Simulation summary

Formula, Symmetry, Functional, Result
PtPd6Cu, Fm-3m, HSE06, calculated bandgap energy 0.00 eV
TiO₃, "R3̄m, #166", PBEsol, formation enthalpy -1.71 eV/atom